DFT results

r2SCAN+SOC run on AlH5C6OCl2 [P-1] finished: r2SCAN gap with SOC = 3.97 eV